First-principles data

DFT-r2SCAN run on V6CuAg3 in Amm2, #38 finished: avg. distance from Ag to its 14 NNs = 2.895 angstrom